Computed values

Fe<sub>6</sub>InGaB [P-6] by HISS (remark: doubtful: it includes the strain energy of another functional's geometry) → energy of mixing ΔE<sub>mix</sub> (reference states: Fe<sub>6</sub>Ga<sub>2</sub>B and Fe<sub>6</sub>In<sub>2</sub>B, both in space group P-62m) 18.90 meV atom⁻¹